| compound | symmetry | functional | DOS near E_F (about ±0.2 eV) [states/eV per atom] |
|---|---|---|---|
| V2Pt3 | I4/mmm | TM | 0.716 |